DFT results

formula; system; method; remark; result
a-Si₃N₄ (F: 4.3 nm⁻², NH: 4.3 nm⁻²); reaction N-H* + HfCl4 → N-HfCl3* + HCl, A = 1.16 nm², P = 10 Pa; transition-state theory on ωB97M-V//r2SCAN+rVV10; "r2SCAN+rVV10 missed its lab check on sticking probabilities; its edge-sharing tetrahedra may be unusually reactive; one patch of a glass that a learned potential made; the slab has a lower form; with estimated vibrations"; "Arrhenius activation energy of the reaction from the adsorbed state (250 °C) 1.22 eV; log10 of the rate constant of the reaction from the adsorbed state in s⁻¹ (250 °C) 1.4; log10 of the reverse rate constant in s⁻¹ (250 °C) 9.5; log10 of the reaction probability per collision (250 °C) -6.2"
amorphous HfO2 with 6.7 OH per nm²; "reaction [C5H7O2]* + Ru(tmm)(CO)3 → [C5H7O2]Ru(tmm)(CO)2* + CO (Ru(tmm)(CO)3 = tricarbonyl(trimethylenemethane)ruthenium) at a full inhibitor layer of acetylacetone (enol) (bound by Hacac + OH* → C5H7O2* + H2O; 3.3 per nm²), 1.19 nm² cell, gas at 10 Pa"; transition-state theory on rev-vdW-DF2//r2SCAN+rVV10; "not checked against measurements; one patch of a glass that a learned potential made; with estimated vibrations"; "Arrhenius activation energy of the reaction from the adsorbed state (250 °C) 2.31 eV; log10 of the rate constant of the reaction from the adsorbed state in s⁻¹ (250 °C) -9.1; log10 of the reverse rate constant in s⁻¹ (250 °C) 8.8; log10 of the reaction probability per collision (250 °C) -23.2"
bare W(110) surface; "reaction Mo(PhEt)2 → C16H19Mo* + H* (by C-H scission; Mo(PhEt)2 = bis(ethylbenzene)molybdenum) at a full inhibitor layer of trimethoxy(propyl)silane (bound by Si(nPr)(OMe)3 → SiC5H13O2* + CH2O* + ½ H2; 2.0 per nm²), A = 1.48 nm², P = 10 Pa"; transition-state theory on optB88-vdW//r2SCAN+rVV10; "not checked against measurements; the inhibitors move aside, over an unknown barrier; with estimated vibrations"; "Arrhenius activation energy of the reaction from the adsorbed state (250 °C) 2.03 eV; log10 of the rate constant of the reaction from the adsorbed state in s⁻¹ (250 °C) -7.9; log10 of the reverse rate constant in s⁻¹ (250 °C) 7.4; log10 of the reaction probability per collision (250 °C) -17.0"
amorphous Al2O3 with 7.2 OH per nm²; "reaction [CH3O3S]* + MoCl5 → Cl* + [CH3O3S]MoCl4 at a full inhibitor layer of methanesulfonic acid (bound by MeSO3H + OH* → CH3SO3* + H2O; 3.6 per nm²), 1.11 nm² cell, gas at 10 Pa"; transition-state theory on HSE06-D3(BJ)//r2SCAN+rVV10; "not checked against measurements; from a constrained structure, not a true saddle; one patch of a glass that a learned potential made; the slab has a lower form; the true top may be higher; with estimated vibrations"; "Arrhenius activation energy of the reaction from the adsorbed state (400 °C) 1.41 eV; log10 of the rate constant of the reaction from the adsorbed state in s⁻¹ (400 °C) 2.7; log10 of the reaction probability per collision (400 °C) -8.3"